Simulation summary

Calculations on Si on Y's site next to a vacancy of O in cubic Y2O3 (space group Ia-3) (charge -3, on the Y site with 6 O at 2.25 to 2.33 Å) with r2SCAN yield an average net Bader charge of 2 yttrium atoms at a distance of 3.5 Å from the defect centre of 2.13 e, an average net Bader charge of 3 oxygen atoms at a distance of 3.7 Å from the defect centre of -1.49 e, an atoms-in-molecules (AIM) charge of one oxygen atom 3.8 Å from the defect's center of -1.44 e, an average net Bader charge of 2 oxygen atoms at a distance of 3.9 Å from the defect centre of -1.46 e, an atoms-in-molecules (AIM) charge of one yttrium atom 4.1 Å from the defect's center of 2.19 e and an atoms-in-molecules (AIM) charge of one yttrium atom 4.5 Å from the defect's center of 2.19 e.